First-principles data

## tantalum metal (No. 229), S on Ta's site at the 1/2⟨111⟩ edge dislocation, Burgers vector 1/2⟨111⟩, line along ⟨112⟩, glide plane (110), one defect per 8.0 Å of line
DFT-PBEsol results
nearest-neighbor distance of S at the dislocation core: 2.42 Å
net charge of S at the dislocation core from Löwdin population analysis: 0.08 e
distance of the lowest-energy site from the dislocation core centre: 1.6 Å
percentage excess in Voronoi volume at its preferred site in the pristine core: -3.3 %